LDA run on GeSi2C2Sn in I-4m2, As substituting for Sn, 1 in 5 finished: electronic density of states near the Fermi level (within about 0.4 eV) = 0.119 states/eV per atom
SevenNet-0+D3(BJ) (machine-learned potential) run on Te in C2, #5, substitutional Sb (site 2 of 2), (112̄0)-oriented, in-plane biaxial strain of +1.5%, 1 of 24 sites doped finished: substitutional energy = -0.17 eV
LDA run on (112̄0)-oriented CdSSeZn surface in P3m1, #156, thickness t = 8.2 Å (remark: doubtful: it includes the strain energy of another functional's geometry) finished: surface energy σ = 0.34 J/m²
r²SCAN run on (100)-oriented t-HfO₂ surface, thickness t = 8.9 Å finished: surface energy σ = 1.72 J/m²
PBEsol run on thortveitite-type In2Ge2O7 in C2/m, (110) surface, 10.5 Å film finished: VBM depth below vacuum = 7.43 eV
MACE-MPA-0+D3(BJ) (machine-learned potential) run on AlIn5WO12 in P1 finished: K_0 = 165 GPa
PBE run on (110)-oriented β′-CuZn surface, thickness t = 10.3 Å finished: electronic density of states near the Fermi level (within about 0.2 eV) = 0.304 states/eV per atom
PBE0@PBE run on chalcopyrite AgGaS₂ finished: calculated band-gap energy = 2.94 eV; vs experiment: band gap = 2.73 eV (direct)